DFT results

PBEsol predicts that LuCaNaH6 (P-6) (+1.6% equibiaxial strain in (11-20), other strain components zero) has a calculated direct gap Eg,dir of 3.458 eV.
HSE06 gives W2ScNaO8 (P-3m1) a calculated direct gap Eg,dir of 5.820 eV and a median optical transition energy of 10.02 eV.